{"formula": "oxidative addition of the H₃SiH₂Si–GeH₃ bond to InI", "xc": "MP2 (PySCF)", "insertion barrier [kJ/mol]": 164.45, "reaction energy [kJ/mol]": 2.43, "singlet-triplet gap of the attacker [kJ/mol]": 302.70}
{"formula": "oxidative addition of the H₃Si–SiH₃ bond to SiCl(SiH₃)", "xc": "OrbMol (a learned potential, on PBE0 structures)", "insertion barrier [kJ/mol]": 19.07, "reaction energy [kJ/mol]": -190.56, "singlet-triplet gap of the attacker [kJ/mol]": 107.79}
{"formula": "oxidative addition of the H₃C–GeH₃ bond to CHF", "xc": "r²SCAN (Psi4)", "insertion barrier [kJ/mol]": 18.54, "reaction energy [kJ/mol]": -351.48, "singlet-triplet gap of the attacker [kJ/mol]": 11.75}
{"formula": "oxidative addition of the H₃C–SiH₃ bond to CCl₂", "xc": "OrbMol (a learned potential, on PBE0 structures)", "insertion barrier [kJ/mol]": 54.94, "reaction energy [kJ/mol]": -282.49, "singlet-triplet gap of the attacker [kJ/mol]": 85.03}
{"formula": "oxidative addition of the H₃C–SnH₃ bond to GeCl(NH₂)", "xc": "ωB97M-V (PySCF, def2-TZVPD, basis: jun-cc-pV(T+d)Z)", "insertion barrier [kJ/mol]": 142.49, "reaction energy [kJ/mol]": -66.84}
{"formula": "oxidative addition of the H₃C–SiF₃ bond to BCl", "xc": "OrbMol (a learned potential, on PBE0 structures)", "insertion barrier [kJ/mol]": 70.62, "reaction energy [kJ/mol]": -221.82, "singlet-triplet gap of the attacker [kJ/mol]": 203.64}
{"formula": "the insertion of SiFCl into H3C-GeH3", "xc": "OrbMol (a learned potential, on PBE0 structures)", "insertion barrier [kJ/mol]": 123.66, "reaction energy [kJ/mol]": -160.90, "singlet-triplet gap of the attacker [kJ/mol]": 282.35}
{"formula": "oxidative addition of the F₃Si–NH₂ bond to AlF", "xc": "MP2 (PySCF)", "insertion barrier [kJ/mol]": 89.68, "reaction energy [kJ/mol]": -63.89}
{"formula": "the insertion of BF into H3Si-SiH2Cl", "xc": "OrbMol (a learned potential, on PBE0 structures)", "insertion barrier [kJ/mol]": 67.58, "reaction energy [kJ/mol]": -144.70, "singlet-triplet gap of the attacker [kJ/mol]": 262.59}
{"formula": "oxidative addition of the H₃Si–SiH₃ bond to GaF", "xc": "OrbMol (a learned potential, on PBE0 structures)", "insertion barrier [kJ/mol]": 197.12, "reaction energy [kJ/mol]": -7.32, "singlet-triplet gap of the attacker [kJ/mol]": 126.19}
{"formula": "the insertion of AlBr into H3C-SiH3", "xc": "HSE06 (Psi4)", "insertion barrier [kJ/mol]": 166.64, "reaction energy [kJ/mol]": -73.55, "singlet-triplet gap of the attacker [kJ/mol]": 258.29}
{"formula": "the insertion of Si(OH)2 into H3Si-SiH3", "xc": "CCSD(T) at the basis limit", "insertion barrier [kJ/mol]": 120.06, "reaction energy [kJ/mol]": -103.71, "singlet-triplet gap of the attacker [kJ/mol]": 283.15}